Within r2SCAN+D3(BJ), tetragonal RbSrH2F (P4/mmm, no. 123) is found to have an energy of formation of -1.53 eV per atom.
Within PBEsol, rhombohedral BaCdS2O8 (R-3, no. 148) is found to have an energy of formation of -1.90 eV per atom.
YGaSi2 (P4/mmm) was studied in LDA, where its energy of formation equals -0.42 eV per atom.
Within SevenNet-l3i5 (machine-learned potential), Ti2CoIn (F-43m) is found to have an energy of formation of -0.11 eV per atom.
Cu3VS3Te (R3m) was studied in optB88-vdW, where its energy of formation equals -0.60 eV per atom.
cubic Mo6RhAg (Pm-3, no. 200) was studied in optB86b-vdW (remark: doubtful: it includes the strain energy of another functional's geometry), where its energy of formation equals 0.19 eV per atom.
Within PBEsol, tetragonal NaAuC2 (P4/mmm, no. 123) is found to have an energy of formation of 0.34 eV per atom.
rhombohedral ordered PbSi1.5Ge2.5 (R3m, no. 160) was studied in PET-OMat-S (machine-learned potential), where its energy of formation equals 0.21 eV per atom.